Within r²SCAN + SOC, Ba9Ge4O (space group I4/m) (remark: The undoped crystal's own electrons and holes change the coefficient by 10 μV/K or more up to 10¹⁸ per cm³ at 300 K, up to 10²⁰ at 600 K and up to 10²⁰ at 900 K, and the second set's often at heavier doping and lower temperature too. Those values, of which some even have their sign reversed, hang on the gap, and on giving electrons and holes the same relaxation time. r2SCAN usually makes a gap too narrow. HSE06 gives these bands a gap of 0.39 eV) is found to have an intrinsic thermopower at 300 K with a scattering rate proportional to the density of states of -510 μV/K, an intrinsic thermopower at 600 K with a scattering rate proportional to the density of states of -273 μV/K and an intrinsic thermopower at 900 K with a scattering rate proportional to the density of states of -193 μV/K. Within HSE06 + SOC, LaMg3Sb3 (space group R-3) is found to have an intrinsic thermopower at 600 K with a scattering rate proportional to the density of states of 749 μV/K and an intrinsic thermopower at 900 K with a scattering rate proportional to the density of states of 486 μV/K. Within r²SCAN + SOC, Dy2B4C (space group Immm) (remark: The undoped crystal's own electrons and holes change the coefficient by 10 μV/K or more up to 10²¹ per cm³ at 300 K, up to 10²¹ at 600 K and up to 10²¹ at 900 K, and the second set's often at heavier doping and lower temperature too. Those values, of which some even have their sign reversed, hang on the overlap, and on giving electrons and holes the same relaxation time. r2SCAN can close a real gap) is found to have an intrinsic thermopower at 300 K with a scattering rate proportional to the density of states of -18 μV/K, an intrinsic thermopower at 600 K with a scattering rate proportional to the density of states of -27 μV/K and an intrinsic thermopower at 900 K with a scattering rate proportional to the density of states of -32 μV/K. SrAg2SnS4 (space group I222) was studied in r²SCAN + SOC (remark: The undoped crystal's own electrons and holes change the coefficient by 10 μV/K or more up to 10¹⁸ per cm³ at 600 K and up to 10¹⁹ at 900 K, and the second set's often at heavier doping and lower temperature too. Those values hang on the gap, and on giving electrons and holes the same relaxation time. r2SCAN usually makes a gap too narrow. HSE06 gives these bands a gap of 1.11 eV), where its intrinsic thermopower at 300 K with a scattering rate proportional to the density of states equals -475 μV/K, its intrinsic thermopower at 600 K with a scattering rate proportional to the density of states equals -256 μV/K and its intrinsic thermopower at 900 K with a scattering rate proportional to the density of states equals -170 μV/K. Within r²SCAN + SOC, K2Se2 (space group P-62m) (remark: The undoped crystal's own electrons and holes change the coefficient by 10 μV/K or more up to 10¹⁹ per cm³ at 900 K, and the second set's often at heavier doping and lower temperature too. Those values, of which some even have their sign reversed, hang on the gap, and on giving electrons and holes the same relaxation time. r2SCAN usually makes a gap too narrow. HSE06 gives these bands a gap of 1.54 eV) is found to have an intrinsic thermopower at 600 K with a scattering rate proportional to the density of states of -703 μV/K and an intrinsic thermopower at 900 K with a scattering rate proportional to the density of states of -528 μV/K. NbRuP (space group Pnma) was studied in r²SCAN + SOC (remark: The undoped crystal's own electrons and holes change the coefficient by 10 μV/K or more up to 10²¹ per cm³ at 300 K, up to 10²¹ at 600 K and up to 10²¹ at 900 K, and the second set's often at heavier doping and lower temperature too. Those values, of which some even have their sign reversed, hang on the overlap, and on giving electrons and holes the same relaxation time. r2SCAN can close a real gap. HSE06 gives these bands no gap), where its intrinsic thermopower at 300 K with a scattering rate proportional to the density of states equals -10 μV/K, its intrinsic thermopower at 600 K with a scattering rate proportional to the density of states equals -8 μV/K and its intrinsic thermopower at 900 K with a scattering rate proportional to the density of states equals -5 μV/K. BaAg2SnSe2S2 (space group C2) was studied in r²SCAN + SOC (remark: The undoped crystal's own electrons and holes change the coefficient by 10 μV/K or more up to 10¹⁸ per cm³ at 900 K, and the second set's often at heavier doping and lower temperature too. Those values hang on the gap, and on giving electrons and holes the same relaxation time. r2SCAN usually makes a gap too narrow. HSE06 gives these bands a gap of 1.14 eV), where its intrinsic thermopower at 300 K with a scattering rate proportional to the density of states equals -505 μV/K, its intrinsic thermopower at 600 K with a scattering rate proportional to the density of states equals -262 μV/K and its intrinsic thermopower at 900 K with a scattering rate proportional to the density of states equals -153 μV/K. KPd2O3 (space group R-3m) was studied in HSE06 + SOC, where its intrinsic thermopower at 900 K with a scattering rate proportional to the density of states equals 691 μV/K.